First-principles data

Calculations on P2O2Se (I4/mmm) with DFT-LDA yield a DOS within ~0.2 eV of E_F of 0.132 states/eV per atom.